α-cristobalite SiO2(101) with a single-silanol density of 4.9 nm⁻², band of the bend of OH bonded to Si (mixed with the Si-O stretch of OH bonded to Si; motion of the slab's own bonds; 3 modes per cell) at the reacting site after the step O-SiMe3* + AlMe3 → O-AlMe2* + SiMe4 (earlier: SiMe3(NMe2) binds at O-H and loses NMe2 as HNMe2), in-plane cell area of 1.6 nm² by r2SCAN+rVV10 (remark: the product may have lower forms) => contribution of the assigned motion to the band 51 %